The calcium-magnesium pair (Ca<sub>Al</sub>–Mg<sub>Al</sub>) in wurtzite AlN (charge 0, spin 1, about Cs symmetry, nucleus: Ca with 4 N at 2.18 to 2.25 Å, part of the defect, 2.22 Å from the atom with the most spin) was studied in r2SCAN on HSE06 geometries (remark: the ground state is unsure), where its ⁴³Ca nuclear quadrupole coupling constant equals 3.48 MHz and its Voronoi spin population of the atom equals 0.093 electrons.
An O atom (bonded to 2 In and 2 Ga; 3.75 Å from the defect) at an O vacancy holding one H (charge -1; as H on metal; the missing O was bonded to 1 In and 2 Ga; nearest metals In at 1.8 Å, Ga at 1.8 Å, Ga at 2.4 Å, Zn at 2.8 Å and In at 2.9 Å) in amorphous In-Ga-Zn-O (In:Ga:Zn = 2:3:1) was studied in LAK on r2SCAN geometries (remark: such values missed their lab check; a learned potential made the glass; metals trap two of the electrons, and in HSE06 such forms are almost never as stable as charge +1), where its oxygen-17 quadrupolar coupling C_Q equals 3.70 MHz.
Te on C's site in B4C (space group Cm) (on the 2a site with 6 B neighbours at a mean 1.74 Å, in the growth that favours it most, with chemical potentials relative to the elements of 0 eV for Te and -0.55 eV for C) was studied in r2SCAN with HSE06 band edges (remark: not converged with the cell's size; an unsure finite-size correction; not checked against measurements), where its formation energy at the VBM for charge state +2 equals 4.02 eV and its defect formation energy at mid-gap equals 7.82 eV.
Within r2SCAN on HSE06 geometries, Ga on Zr's site next to interstitial F in monoclinic ZrO2 (space group P21/c) (charge -1, spin 1/2, about C1 symmetry, nucleus: Zr with 8 O at 2.05 to 2.36 Å, 2.22 Å from the atom with the most spin) (remark: this charge is never the stable one) is found to have a quadrupole interaction constant eQV_zz/h for zirconium-91 of 23.2 MHz and a Voronoi spin population of the atom of -0.014 electrons.
Within RPBE//r2SCAN+rVV10, the etch step (*Ge)(*Si)(*SiCl)SiCl + Cl(g) → (*Si)(*SiCl)SiCl2 + *Ge• (Cl• breaking the Si-Ge back bond, from the Si side; Ge in place of one of the site's Si neighbours) on silicon (100)-(2×1) with a single chlorine on each dimer atom (1.18 nm² cell) (remark: not checked against measurements; without the halogen atom's spin-orbit coupling) is found to have a pre-reaction adsorption energy, negative for a bound state of -0.13 eV.
The reaction W-O + HF → W-F + H-O of one molecule with one W-O bond in amorphous WO3 (at one 1.69 Å bond picked as typical, with the attacked W bonded to 6 O, and the leaving O to 1 W) was studied in r2SCAN+rVV10 (remark: this method missed its lab check on reaction energies; a learned potential made the glass; its cells are open ones, with large voids; the search is unsure in glasses with a metal; the attacked bond doesn't fully break), where its reaction energy relative to the gas-phase molecule and the pristine glass (negative = exothermic) equals -0.22 eV.
Within r2SCAN ΔSCF, an In atom (with a share of the trapped electrons; neighbours O at 2.20, 2.22, 2.27, 2.30 and 2.44 Å; nearest metal Ga at 2.93 Å; 2.07 Å from the defect) at an O vacancy (charge 0; the missing O was bonded to 1 In and 2 Ga; nearest metals Ga at 1.5 Å, In at 2.1 Å, Ga at 2.1 Å, In at 3.0 Å and In at 3.5 Å) in non-crystalline In-Ga oxide of metal composition In:Ga = 2:1 (remark: not checked against measurements; a learned potential made the glass) is found to have an In 3d core-level binding energy shift relative to the In average in the defect-free film of 0.08 eV.
A freestanding 0.7-nm-thick (01-11)-oriented thin film of trigonal Ta<sub>2</sub>N (space group P-3m1) (9 atomic layers, both faces Ta-terminated and cut 0.18 Å above the next N layer, 300 K, current along [11-2-3]) was studied in PBEsol + non-self-consistent spin-orbit coupling on rescaled r2SCAN geometries (remark: not checked against measurements), where its Sharvin conductance per unit width with E<sub>F</sub> shifted by -0.2 eV equals 4.00 G₀/nm, its Sharvin conductance per unit width with E<sub>F</sub> shifted by -0.1 eV equals 3.75 G₀/nm, its Sharvin conductance per unit width with E<sub>F</sub> shifted by +0.1 eV equals 4.29 G₀/nm and its Sharvin conductance per unit width with E<sub>F</sub> shifted by +0.2 eV equals 4.27 G₀/nm.
Si-N bond breaking by HF<sub>2</sub>⁻(aq) in SiCN modeled as a Si(OH)<sub>3</sub>-N(CH<sub>3</sub>)SiH<sub>3</sub> cluster (3 further explicit waters, etchant at 1 mol/L, associative path) was studied in LC-ωPBE-D3(BJ)/SMD//B3LYP-D4 (remark: this method missed its lab check; ωB97M-V's Si-N barriers are far below those from measured etch rates), where its ΔG‡(25 °C, largest rise from reactants or any earlier minimum) equals 56.5 kJ/mol and its log10 of the Eyring rate constant per bond (s⁻¹) at 25 °C and 1 M etchant equals 2.9.
Within DD-PBE0 on HSE06 geometries, the carbon-iron pair (C<sub>O</sub>–Fe<sub>Ga</sub>) in beta-Ga<sub>2</sub>O<sub>3</sub> (space group C2/m) (charge +1, spin 2, on the Ga site with 6 O at a mean 2.00 Å and the O site with 3 Ga at a mean 1.87 Å, about Cs symmetry, nucleus: Ga with 6 O at 1.93 to 2.08 Å, 3.08 Å from the atom with the most spin, mean of 2 alike) (remark: may be spin-contaminated; the isotropic part lacks core polarization) is found to have a gallium-69 contact hyperfine constant of 5.23 MHz and a dipolar hyperfine coupling T(⁶⁹Ga) (A∥ = A<sub>iso</sub> + 2T) of 0.83 MHz.
Within HSE06 on r2SCAN geometries, an O atom (bonded to 1 In and 3 Zn; 3.86 Å from the defect) at an O vacancy holding two H (charge +2; as one H on metal and a hydroxyl; the missing O was bonded to 1 In and 3 Zn; nearest metals Zn at 1.7 Å, In at 1.9 Å, Zn at 2.2 Å, Zn at 2.7 Å and In at 3.3 Å) in non-crystalline In-Zn oxide of metal composition In:Zn = 1:2 (remark: such values missed their lab check; a learned potential made the glass) is found to have an oxygen-17 quadrupolar coupling C_Q of 3.84 MHz.
A surface Ir atom (bonded to 9 Ir, and to N of the adsorbate; 0.1 Å above the adsorbate-free surface's top heavy atom; one of 3 alike) beside the adsorbed product of the step Ta(NMe2)5 → Ta(NMe2)4* + NMe2* on bare Ir(111) (coverage 0.98 per nm²) was studied in r2SCAN ΔSCF on r2SCAN+rVV10 geometries (remark: its lab check passed, but had no case like this; the product may have lower forms), where its Ir 4f7/2 binding energy (referenced to the Fermi level, calibrated to one measured line) equals 60.70 eV, its XPS chemical shift of Ir 4f7/2 from the substrate component equals -0.11 eV, its initial-state Ir 4f7/2 chemical shift referenced to the substrate signal equals -0.21 eV and its relaxation contribution to the Ir 4f7/2 chemical shift with respect to the substrate peak equals 0.10 eV.
Within HSE, Y on Hf's site next to Zr on Hf's site in HfO2 (space group Pca21) (charge 0, spin 1/2, about C1 symmetry, nucleus: O with 2 Hf at 2.02 to 2.13 Å and 1 Y at 2.43 Å, 2.35 Å from the atom with the most spin) (remark: the electron may be partly the host's own) is found to have a ¹⁷O Fermi contact term of -41.4 MHz, a ¹⁷O dipolar hyperfine coupling T (A∥ = a<sub>iso</sub> + 2T) of -58.0 MHz, a C<sub>Q</sub>(¹⁷O) of -5.95 MHz, an asymmetry parameter η of 0.50, a Voronoi spin population of the atom of 0.359 electrons and a s-projected spin magnetization within the atom's PAW sphere of 0.008 electrons.
an excess Ni atom in non-crystalline Si<sub>4</sub>O<sub>5</sub>N<sub>2</sub> (charge +1, mean over cells) was studied in r²SCAN (remark: a learned potential made the glass), where its Ni Bader charge, transition-state configuration of migration equals 0.77 e, its total spin moment at the transition state (TS) of the hop equals 1 Bohr magnetons, its nearest-neighbor distance of Ni at the transition state of migration equals 2.04 Å and its strain energy of the amorphous host at the migration saddle point equals 0.67 eV.
Within DFT-LDA, perovskite BaTiO<sub>3</sub>:Bi,Sc (2 Bi_Ba + 2 Sc_Ti per 8 f.u.) (one quasi-random cell, stress-free, space group Cm, pseudocubic axes a ≤ b ≤ c, single domain at 0 K and fixed strain) (remark: the same calculation in r2SCAN+rVV10 missed its lab check; the cell is polar, so this may be a frozen ferroelectric's response) is found to have a minimum eigenvalue of the total (electronic + ionic) dielectric tensor of 22.6, a second-largest principal static dielectric constant of 54.6 and a max. principal static k-value of 99.0.
Within ωB97M-V/C-PCM//B3LYP-D4, the cleavage of the In–O bond by aqueous F⁻ in the In(OH)<sub>2</sub>(H<sub>2</sub>O)-OIn(OH)<sub>2</sub>(H<sub>2</sub>O) cluster model of In<sub>2</sub>O<sub>3</sub> (3 further explicit waters, etchant at 1 mol/L, a path on which the metal first binds the new group) (remark: this method missed its lab check; includes the metal's uptake of water; the metal may hold too few waters; forms with a further bridge, which can be much lower, were left out) is found to have a ΔG<sub>RC</sub> relative to isolated reactants (T = 25 °C) of -69.0 kJ/mol, an activation free energy from the separated reactants to the first transition state (In–F bond formation) at 25 °C of -42.1 kJ/mol, a relative Gibbs energy ΔG of the intermediate (bond uncleaved, incoming non-water group bound to the metal, 25 °C, separated reactants as zero) of -84.3 kJ/mol, a Gibbs free energy of TS2 (In–O bond cleavage) relative to the separated reactants at 25 °C of -46.0 kJ/mol and a Gibbs free energy change from the separated reactants to the product complex at 25 °C of -54.6 kJ/mol.